We ran r²SCAN shifted to the HSE06 gap on TbZnB₅O₁₀ (P2₁/c, no. 14) (remark: 4f levels left out) and found that its threshold energy for direct absorption of 1 per micrometer is 7.76 eV, its theoretical absorption threshold measured from the band-gap energy is 0.48 eV, its threshold energy for direct absorption of 10 per micrometer is 8.26 eV, its absorption coefficient at 589 nm from direct transitions is 0.00 per μm and its limiting efficiency of a 0.5-micrometre-thick solar cell based on the direct absorption spectrum is 0.0 %.